| Compound | Space group | Theory | Atomic volume [Å3/atom] |
|---|---|---|---|
| Na3Sc2AlSb3H3 | R3 | MS1 | 22.8 |